Simulation summary

When C at the coincidence interface of Cu(111) with two sheets of graphene (one solute atom per 0.66 nm², matched at 12:13 surface cells, rotated by 16.1°, graphene strained by -1.5% and -1.5%) is calculated with r2SCAN+rVV10 (remark: not checked against measurements; an idealized interface, with no sites tried inside the graphene; may not be fully relaxed), the free-surface segregation energy from an interstitial site in bulk Cu (negative if bound) (solute on the graphene fracture surface) is 4.05 eV.
When lone molybdenum atom on a free-standing one-layer 1T-TiS2 membrane with one missing S atom in the top face (adsorption site on approach from below) is calculated with r2SCAN+rVV10 (remark: this method missed its lab check), the height above the sheet's mid-plane is -1.85 Å.
We ran detailed balance with unit sticking on r2SCAN+rVV10//rev-vdW-DF2 on CH3CH(CH3)CH3 on CsCl-structured RuSi(110), mixed Ru/Si termination (remark: the same calculation in rev-vdW-DF2 missed its lab check on binding energies) and found that its log10 of the desorption rate constant in s⁻¹ (200 °C) is 9.9, its log10 of the desorption rate constant in s⁻¹ (300 °C) is 10.8 and its log10 of the desorption rate constant in s⁻¹ (400 °C) is 11.4.
When the gas-phase abstraction Ru(C2H5)Cp(CO)2 + NH2 → Ru(C2H4)Cp(CO)2 + NH3 is calculated with PW6B95-D3(BJ)//ωB97X-D3(BJ) (remark: the same calculation in ωB97M-V missed its lab check on activation energies), the activation enthalpy at 298 K (from separated reactants, doublet path) is 12.1 kJ/mol.
We ran HSE06 ΔSCF on r2SCAN+rVV10 geometries on a C atom (in a molecule with no bond to the surface; bonded to 2 H and 2 C) of intact adsorbed EtCOOH on low-cristobalite SiO2 (101) facet terminated by single silanols at 4.9/nm² (0.61 nm⁻² coverage) (remark: its lab check passed, but had no case like this) and found that its core-level C 1s binding energy (from the vacuum level of the adsorbate-free surface, calibrated to one measured line) is 291.17 eV.
We ran RPBE + Boltzmann transport with electron-phonon scattering on LaIn3 in Pm-3m (remark: the same calculation in r2SCAN missed its lab check on Hall coefficients for a constant mean free path) and found that its ordinary weak-field Hall coefficient at 295 K (negative if electron-like) is -2.65 ×10⁻¹⁰ m³/C and its phonon-limited Hall mobility at 295 K is 13 cm²/(V s).
We ran rev-vdW-DF2 on a parallel PtS2-on-HfS2 bilayer undergoing a sliding-induced stacking transition from AbC AbC to AbC BcA (stacking written from the bottom layer up, anion sites capitalized, lattice mismatch fully accommodated by strain) (remark: not checked against measurements) and found that its lattice constant is 3.580 Å, its change in the electrostatic potential step (vacuum above minus below) is 86.6 mV and its switchable 2D polarization (half the magnitude of the change in the vertical dipole per area) is 0.383 pC/m.
When an O atom (neighbours Zn at 2.05 Å (which has 5 O), In at 2.18 Å (5 O), In at 2.21 Å (6 O), In at 2.31 Å (6 O)) in a-InGaZnO4 (low density, 4.75 g/cc) (defect-free cell from quench 1, reconstructed into a lower-energy geometry, 1 eV spectral smearing, energy scale anchored to the experimental peak of ZnO) is calculated with r2SCAN with half a core hole (remark: not checked against measurements; a learned potential made the glass), the peak cross-section of the O K-edge absorption (1st of 2 peaks) is 1.51 Mb and the peak cross-section of the O K-edge absorption (2nd of 2 peaks) is 0.90 Mb.
We ran HSE on the Σ11 (77-1)/(-5-57)[1-10] asymmetric tilt grain boundary in diamond-cubic Ge (remark: from thin grains and few k-points, so it can be tenths of an eV off; a lower structure may exist; may depend on the cell's size) and found that its calculated band gap is 0.70 eV, its highest occupied level relative to the bulk valence band maximum is -0.18 eV and its lowest empty level relative to the bulk conduction band minimum is -0.17 eV.
When the gas-phase reaction Sr(NEt2)2 → Sr(NEt2) + NEt2 is calculated with PBE0-D3(BJ) (remark: not checked against measurements), the bond dissociation enthalpy at 298 K is 249.5 kJ/mol and the reaction entropy at 298 K and 1 bar is 166 J/(mol K).
When the reaction MoCl5 → MoCl4* + Cl* at a full inhibitor layer of bis(dimethylamino)dimethylsilane (bound by SiMe2(NMe2)2 + H* → SiC4H12N* + C2H7N; 2.3 per nm²), less one molecule per cell, on hydroxylated m-ZrO2(-111) with 4.5 bridging OH/nm² (slab cell with a surface area of 1.33 nm²) is calculated with HSE06-D3(BJ)//r2SCAN+rVV10 (remark: not checked against measurements; from a constrained structure, not a true saddle), the transition-state energy (relative to the separated reactants) is -3.14 eV, the activation barrier (from the adsorbed state) is 0.95 eV and the shift of the transition-state energy by the inhibitor (inhibited less uninhibited surface, each at its best site) is 0.28 eV.
We ran CCSD(T)//ωB97X-D3(BJ) on the polar dissociation of an isolated CBr3I molecule to CBr2I⁺ and Br⁻ by electron impact (remark: not checked against measurements) and found that its thermochemical threshold energy at 0 K is 6.65 eV.
When imidazole adsorbed on bare β-Mo2N(001) (coverage 0.69 per nm², intact) is calculated with rev-vdW-DF2 (remark: the same calculation in r2SCAN+rVV10 missed its lab check; the surface is metastable, as it has a lower form), the adsorption energy (negative if bound) is -2.08 eV.
We ran HSE06 on r2SCAN geometries on a Zn atom (bonded to 4 O at 1.87 to 2.04 Å) in amorphous 3:1:2 indium-gallium-zinc oxide (pristine, quenched model 5) (remark: such values missed their lab check; a learned potential made the glass) and found that its quadrupole coupling C_Q of ⁶⁷Zn is 24.4 MHz.
When the reaction O-H* + WCl5 → O-WCl4* + HCl on Cu2O(100) with a bridging OH density of 5.6 nm⁻², as a model of the native oxide on Cu (slab cell with a surface area of 1.43 nm²) is calculated with optB88-vdW//r2SCAN+rVV10 (remark: r2SCAN+rVV10 missed its lab check on barriers), the transition-state energy (relative to the separated reactants) is -1.37 eV.
When the reaction [C5H7O2]* + Ru(EtCp)2 → EtCp* + [C5H7O2]Ru(EtCp)* (Ru(EtCp)2 = bis(ethylcyclopentadienyl)ruthenium) at a full inhibitor layer of acetylacetone (enol) (bound by Hacac → C5H7O2* + ½ H2; 3.3 per nm²) on bare Mo(110) (1.54 nm² cell, gas at 10 Pa) is calculated with transition-state theory on r2SCAN+rVV10 (remark: not checked against measurements; from a constrained structure, not a true saddle; with estimated vibrations), the log10 of the prefactor of the reaction from the adsorbed state in s⁻¹ (250 °C) is 12.9 and the log10 of the rate constant of the reaction from the adsorbed state in s⁻¹ (250 °C) is -37.9.
We ran one-shot HSE06 on r2SCAN+rVV10 orbitals and geometries on a substrate-free Hf0.5Zr0.5O2 film 6 cation layers thick, cut parallel to the (001) plane of the monoclinic P21/c crystal (ordering: alternating Hf/Zr planes, surface substitution: O → 2 F, substitutions per face per cell: 2, cell area: 27 Å²) (remark: not checked against measurements) and found that its surface energy (mean of both faces, relative to the crystal and free HF and H2O at 0 K) is -0.97 J/m², its energy relative to the bulk monoclinic (P21/c) phase and free HF and H2O at 0 K is -268.3 meV per cation, its energy of the crystal that it was cut from relative to the bulk monoclinic (P21/c) phase is 0.1 meV per cation, its energy change from the bare film (per O replaced by 2 F, taking up HF and giving off H2O, negative if favorable) is -2.086 eV and its change in ionisation energy from the bare film (from the bulk band edge, mean of both faces) is 1.75 eV.
When the gas-phase reaction Ti(nBu)Cl3 → TiHCl3 + C4H8 (C4H8: 1-butene) is calculated with transition-state theory on ωB97M(2)//PBE0-D3(BJ) (remark: not checked against measurements; the saddle lies below the separated products), the log10 of the high-pressure rate constant in s⁻¹ (200 °C) is -1.5, the log10 of the high-pressure rate constant in s⁻¹ (300 °C) is 1.1 and the log10 of the high-pressure rate constant in s⁻¹ (400 °C) is 2.9.
We ran ωB97M-V//r2SCAN+rVV10 on the ligand transfer F* + Al(CH3)3 → CH3* + AlF(CH3)2, which hands CH3 to a top Ga atom (originally bonded to 5 F) on GaF3(01-12) surface at its five-coordinated site (A = 2.01 nm² per surface cell) (remark: r2SCAN+rVV10 missed its lab check on barriers; no saddle was found; the barrier from the intact adsorbed state is unknown) and found that its overall barrier (largest rise from any state to a later one, desorption included) is 1.92 eV.
When the reaction NH* + O* → OH* + N* on Al/Co-terminated CoAl(110) is calculated with RPBE//rev-vdW-DF2 (remark: not checked against measurements), the reaction energy (each species adsorbed separately) is 0.59 eV.
We ran DFT-LDA on wurtzite AlN with Zn on 4.17% of the cation sites and Hf on 4.17% of the cation sites (stress-free, one quasi-random Al44Zn2Hf2N48 cell, single domain) (remark: the same calculation in r2SCAN+rVV10 missed its lab check) and found that its piezoelectric constant d33 is 7.3 pm/V, its piezoelectric constant d31 is -3.0 pm/V, its piezoelectric constant d15 is -3.3 pm/V and its piezoelectric constant d33,f of a clamped film (along c) is 5.21 pm/V.
When gaseous Ta(SH)⁻ (quartet, anion of: (sulfanyl)tantalum) is calculated with ωB97M-V//ωB97X-D3(BJ) (remark: the doublet is spin-contaminated, so the true gap may differ much), the electronic energy of the doublet relative to the quartet is 0.53 eV.
When oxygen vacancy in 5:1:6 amorphous In-Ga-Zn oxide (In:Ga:Zn cation ratio) (mean over sites, EF = Ec, versus ½O2) is calculated with r²SCAN (remark: a learned potential made the glass; not checked against measurements; some of its traps are shallow in r2SCAN, and may ionise in a larger cell), the formation energy (charge 0) is 3.39 eV.
We ran RPBE on Cl substituting for Si at the coincidence interface of B20 CoSi(001) with Ti(0001) (one solute atom per 1.15 nm², with Ti strained 3.4% and -0.5% to fit a 6:15 surface-cell match at 0° rotation) (remark: the same calculation in r2SCAN missed its lab check; an idealized interface, with no sites tried inside the Ti; the partner has distorted; a lower structure may exist; a lower, rearranged form isn't counted; the interface was relaxed in a higher electronic state; the conductor would break within itself first) and found that its Rice-Wang change in the work of separation per solute atom (negative if embrittling) (solute on the CoSi fracture surface) is -1.47 eV.